Task: estimate the HSE result for the (010) surface of La5NS4 (R-3m) (7.9 Å film).
Answer: calculated band-gap energy 0.00 eV

Q: What does WC give for YNpSb$_2$ (P4/mmm)?
A: The density of states N(E) averaged over approximately E$_F$ ± 0.2 eV is 2.008 states/eV per atom, the mean Fermi speed is 0.892 10⁵ m/s, the spin polarization around the Fermi energy is 92.93 % and the maximum local spin moment is 3.622 Bohr magnetons.

Task: estimate the GGA-PBEsol result for BaCaZnN2 (I4mm) (remark: doubtful).
Answer: m$_e$* 0.72 m_e

Task: estimate the r²SCAN+D3(BJ) result for Y$_2$ScH$_3$I$_6$ (Cm).
Answer: bulk modulus K 27 GPa

Task: estimate the HSEsol result for Ge$_2$Si$_3$ (C2/c).
Answer: calculated band-gap energy 1.02 eV

Q: What does PET-MAD-S 1.6 (machine-learned potential) give for Sr$_2$Ag$_2$ZrS$_5$ (C2/m) (remark: without LO-TO splitting)?
A: The ω$_{max}$(Γ) is 333 1/cm.

Q: What does optPBE-vdW give for the Y$_\text{La}$ defect (next to 1 Ga and 7 Zn) in La$_4$Zn$_3$Ga (R$\bar{3}$m) (on 1 of 16 sublattice sites)?
A: The density of states N(E) averaged over approximately E$_F$ ± 0.4 eV is 0.961 states/eV per atom.

Task: estimate the EAM (force field) result for Zr$_3$Co$_2$Cu$_3$ (P$\bar{6}$2m) (remark: doubtful: it relaxed to a cell whose proportions differ from the given one's by over 8%).
Answer: lowest ω$_{opt}$(Γ) (< 0 if imaginary) 78.88 1/cm

Q: What does optB88-vdW give for the V$_5$Mo(100) surface (C2/m) (11.0 Å thick film)?
A: The calculated band-gap energy is 0.00 eV.

Q: What does SevenNet-0 (machine-learned potential) give for Er substituting for Au in L10 AuCu (P4/mmm) (1 in 16)?
A: The substitution energy E$_{sub}$ is -1.11 eV.

Q: What does HSE give for the point defect Va_N× in AgCa2N (Cmcm, #63) (32-site supercell, all Δμ = 0 relative to the elemental phases) (remark: doubtful: it includes the strain energy of another functional's geometry)?
A: The ΔE$_f$ is 1.60 eV.

Task: estimate the MS-B86bl result for the Cu$_\text{Co}$ defect (site 4 of 5) in Co$_5$Pd$_2$Ni (R3m) (dopant: Cu, 20%).
Answer: density of states N(E) averaged over approximately E$_F$ ± 0.4 eV 0.884 states/eV per atom, spin polarization around the Fermi energy -63.00 %, net spin magnetization integrated over the cell 8.463 Bohr magnetons and maximum local spin moment 1.943 Bohr magnetons

Task: estimate the r²SCAN result for the Hf$_2$TiMoN$_2$(010) surface (Amm2) (7.5 Å thick film).
Answer: work function Φ 3.78 eV

Q: What does HSE give for the ZrPt$_8$(110) surface (I4/mmm) (11.9 Å thick film)?
A: The calculated band-gap energy is 0.00 eV.

Task: estimate the r²SCAN+D3(BJ)-ATM result for the As$_\text{Te}$ defect in Mo$_3$S$_3$Se$_2$Te (P3m1) (on 1 of 4 sublattice sites).
Answer: substitution energy E$_{sub}$ 0.25 eV

Q: What does r²SCAN give for the Sc$_2$Ti$_2$Ge$_2$N(100) surface (I4/mmm) (4.0 Å thick film)?
A: The E$_{surf}$ is 1.65 J/m².

Q: What does r²SCAN give for the Zn$_\text{Ga}$ defect in YPt$_4$GaAl$_2$ (R$\bar{3}$m) (on 1 of 4 sublattice sites)?
A: The lattice constant a is 4.252 Å, the c lattice constant is 25.84 Å, the ⟨d⟩ from the doped site to its 8 NNs is 2.582 Å and the per-atom volume change ΔV/V$_0$ is -0.340 %.

Task: estimate the PET-OMAD-S (machine-learned potential) result for Sn$_2$CdPb$_2$SeTe$_4$ (Amm2).
Answer: volume 30.3 A^3/atom

Task: estimate the r²SCAN result for Ca substituting for Pd in PdSe2 (Pa-3) (1 in 16).
Answer: density of states N(E) averaged over approximately E$_F$ ± 0.4 eV 0.531 states/eV per atom

Task: estimate the r²SCAN+rVV10 result for Ag$_2$In$_2$Se$_3$Te (C2).
Answer: calculated maximum bandgap in the neighbourhood of the Fermi energy 0.406 eV and calculated gap between the highest occupied and lowest unoccupied levels 0.406 eV

Q: What does LDA give for Pt3In2 (P63/mmc) (remark: doubtful)?
A: The density of states N(E) averaged over approximately E$_F$ ± 0.4 eV is 0.227 states/eV per atom.

Q: What does GAM give for Sc5PBi2As2 (Imm2) (remark: doubtful: it includes the strain energy of another functional's geometry)?
A: The ΔE$_f$ is -0.46 eV per atom.

Task: estimate the HSE result for FrZnBi (P$\bar{6}$m2).
Answer: density of states N(E) averaged over approximately E$_F$ ± 0.2 eV 0.059 states/eV per atom

Q: What does v2-sregTM give for ScZrCoGe$_2$ (C2/m)?
A: The density of states N(E) averaged over approximately E$_F$ ± 0.4 eV is 0.602 states/eV per atom.

Q: What does DD-r²SCANH give for the Sb$_\text{Se}$ defect in LiH$_2$SeI (Pmma) (on 1 of 8 sublattice sites)?
A: The calculated gap between the highest occupied and lowest unoccupied levels is 3.017 eV and the net spin magnetization integrated over the cell is 1 Bohr magnetons.

Q: What does HSE give for the Hf$_2$VZn(110) surface (P4/mmm) (16.2 Å thick film)?
A: The total magnetic moment per atom is 0.64 μB/atom.

Q: What does optB88-vdW give for the neutral V$_\text{Mo}$ defect in molybdenum monophosphide (MoP) (P6$_3$/mmc) (+1% biaxial strain in the (0001) plane, 36-atom supercell)?
A: The density of states N(E) averaged over approximately E$_F$ ± 0.4 eV is 0.427 states/eV per atom.

Q: What does r²SCAN give for the Ti$_\text{V}$ defect in Mg$_2$VRh$_5$B$_2$ (P4/mbm) (on 1 of 4 sublattice sites)?
A: The lattice constant a is 9.373 Å, the c lattice constant is 2.905 Å, the ⟨d⟩ from the doped site to its 10 NNs is 2.644 Å and the per-atom volume change ΔV/V$_0$ is 0.405 %.

Task: estimate the r²SCAN+D3(BJ)-ATM result for CdGa$_6$N$_2$P$_5$ (C2) (middle pair).
Answer: calculated maximum bandgap in the neighbourhood of the Fermi energy 0.240 eV and calculated gap between the highest occupied and lowest unoccupied levels 0.000 eV

Q: What does r²SCAN give for P substituting for S (next to 1 Cu and 3 Ti) in Cu2CoTi3S8 (R-3m) (1 in 16)?
A: The lattice constant a is 6.954 Å, the c lattice constant is 17.28 Å, the ⟨d⟩ from the doped site to its 4 NNs is 2.365 Å and the per-atom volume change ΔV/V$_0$ is -0.085 %.

Task: estimate the HSE result for the Li$_2$NbF$_6$(10$\bar{1}$1) surface (P$\bar{3}$1m) (12.5 Å thick film).
Answer: calculated band-gap energy 0.00 eV

Q: What does r²SCAN give for the Ti$_2$MoSb(110) surface (P4/mmm) (4.8 Å thick film)?
A: The work function Φ is 4.38 eV.